r2SCAN+rVV10 run on SiMe3(OMe) adsorbed on Si(111), with one H on each top Si atom, coverage 0.87 per nm², intact finished: shortest nonbonded distance from adsorbate H to surface H = 2.33 Å, largest change in Si-C bond length on adsorption = 0.010 Å